Tl2MgO4 in Imma was studied in r2SCAN, where its mean electron effective mass equals 0.17 electron masses. Ba5Ru2O9(O2) in C2/c, monoclinic was studied in r2SCAN, where its mean electron effective mass equals 5.90 electron masses. Within r2SCAN, Ba2Bi2O7 in Imma, orthorhombic is found to have a mean electron effective mass of 0.35 electron masses. Dy4O4Se3 in Amm2, orthorhombic was studied in r2SCAN, where its mean electron effective mass equals 0.23 electron masses. Within r2SCAN, RaU2O7 in I41/amd, tetragonal is found to have a mean electron effective mass of 15.00 electron masses. Within r2SCAN+U, cubic perovskite AgNiF3 is found to have a mean electron effective mass of 0.47 electron masses. BaNpTaO6 in P-31c was studied in r2SCAN, where its mean electron effective mass equals 5.80 electron masses. Sc2SeS2 in Immm, orthorhombic was studied in r2SCAN, where its mean electron effective mass equals 0.54 electron masses. InIBr in C2, monoclinic was studied in r2SCAN+rVV10, where its mean electron effective mass equals 2.90 electron masses. Within r2SCAN, Sm2PuN4 in Pbam, orthorhombic is found to have a mean electron effective mass of 2.40 electron masses. BaCu2F8 in I422 was studied in r2SCAN, where its mean electron effective mass equals 13.00 electron masses. Ba2GdAg5Se6 in C2/m, monoclinic was studied in r2SCAN+rVV10, where its mean electron effective mass equals 0.76 electron masses.